Simulation summary

rhombohedral FeVReO₇ [R3] by r2SCAN+U (remark: the magnetic order is undecided) → largest atomic moment 3.41 μB, magnetisation 0.25 T, lead of parallel spins over the best other order 0.1 meV per magnetic atom
rhombohedral Sr₂CrRuO₆ [R3̄] by r2SCAN+U+rVV10 → largest atomic moment 2.23 μB, magnetisation 0.00 T, lead of parallel spins over the best other order -246 meV per magnetic atom
orthorhombic Li₃Ni₂In₃O₈ [F222] by r2SCAN+U → largest atomic moment 1.69 μB, magnetisation 0.00 T, lead of parallel spins over the best other order -35 meV per magnetic atom
monoclinic Sr₂Cu₃O₆ [C2/m] by GGA-PBE → largest atomic moment 0.15 μB, magnetisation 0.00 T, size of the spin polarisation at Fermi level 0.0 %, lead of parallel spins over the best other order -2.6 meV per magnetic atom
cubic YbPt₃ [Pm3̄m] by r²SCAN → largest atomic moment 0.62 μB, magnetisation 0.00 T, size of the spin polarisation at Fermi level 0.0 %, lead of parallel spins over the best other order -15 meV per magnetic atom
CaCrB2O5 [P-1] by r2SCAN+U+rVV10 → largest atomic moment 3.07 μB, magnetisation 0.00 T, lead of parallel spins over the best other order -20 meV per magnetic atom
Mn(HCO3)2 [C2/c] by r2SCAN+U+rVV10 → largest atomic moment 4.34 μB, magnetisation 0.00 T, lead of parallel spins over the best other order -5.5 meV per magnetic atom
trigonal Mn₂TeO₆ [P3̄1c] by GGA-PBE → largest atomic moment 4.07 μB, magnetisation 0.00 T, lead of parallel spins over the best other order -34 meV per magnetic atom
GdOF [C2/m] by r²SCAN → largest atomic moment 6.83 μB, magnetisation 0.00 T, lead of parallel spins over the best other order -5 meV per magnetic atom
monoclinic Li₆CuO₂(O₂)₄ [Cm] by GGA-PBE → largest atomic moment 0.34 μB, magnetisation 0.07 T, size of the spin polarisation at Fermi level 31 %, lead of parallel spins over the best other order -2 meV per magnetic atom
triclinic Mn₂RuSbO₆ [P1] by r2SCAN+U (remark: the magnetic order is undecided) → largest atomic moment 4.15 μB, magnetisation 0.00 T, lead of parallel spins over the best other order 0.0 meV per magnetic atom
cubic LuMnNi₄ [F4̄3m] by r²SCAN → largest atomic moment 4.08 μB, magnetisation 0.80 T, size of the spin polarisation at Fermi level 72 %, lead of parallel spins over the best other order 30 meV per magnetic atom